First-principles data

formula  method  remark  thermochemical onset at 0 K [eV]
the gas-phase dissociative ionization e⁻ + Pt(CO)3(NH3) → Pt(CO)3⁺ + NH3 + 2 e⁻  r2SCAN-D4//ωB97X-D3(BJ)  not checked against measurements  9.03
gas-phase DEA reaction InCl2I + e⁻ → InClI + Cl⁻  r2SCAN-D4//ωB97X-D3(BJ)  not checked against measurements  0.00
O-atom loss on electron ionization of gaseous NbO2Cl (products: NbOCl⁺ + O + 2 e⁻)  PBE0-D3(BJ)//ωB97X-D3(BJ)  not checked against measurements  14.44
gas-phase EI fragmentation pathway AuCl(PH3) + e⁻ → [AuCl]⁺ + PH3 + 2e⁻  PBE0-D3(BJ)//ωB97X-D3(BJ)  not checked against measurements  12.71
Cl-atom loss on electron ionization of gaseous InCl(NH2)2 (products: In(NH2)2⁺ + Cl + 2 e⁻)  B2GP-PLYP-D3(BJ)//ωB97X-D3(BJ)  not checked against measurements  10.66
S-atom loss on electron ionization of gaseous WOS (products: WO⁺ + S + 2 e⁻)  ωB97M-V//ωB97X-D3(BJ)  not checked against measurements; a ground state's spin is unsure; spin-contaminated  12.70
TeCl⁻ formation by electron attachment to gas-phase TeHCl with loss of a neutral hydrogen atom  PBE0-D3(BJ)//ωB97X-D3(BJ)  not checked against measurements  0.24
the gas-phase dissociative ionization e⁻ + CF3Br → CF2Br + F⁺ + 2 e⁻  PBE0-D3(BJ)//ωB97X-D3(BJ)  -  22.48
gas-phase dissociative electron attachment e⁻ + InMe(tBu) → InMe + tBu⁻  PBE0-D3(BJ)//ωB97X-D3(BJ)  not checked against measurements  0.85
gas-phase dissociative ionization e⁻ + GeHMe2Cl → GeHMeCl⁺ + CH3 + 2 e⁻  CCSD(T)//ωB97X-D3(BJ)  not checked against measurements  10.86
reaction Mo(CO)(NO)(g) + e⁻ → Mo(CO)⁻(g) + NO(g)  B2GP-PLYP-D3(BJ)//ωB97X-D3(BJ)  not checked against measurements; a ground state's spin is unsure; spin-contaminated  2.06
the gas-phase dissociative electron attachment e⁻ + BMe2(iPr) → BMe(iPr) + CH3⁻  B2GP-PLYP-D3(BJ)//ωB97X-D3(BJ)  not checked against measurements  4.37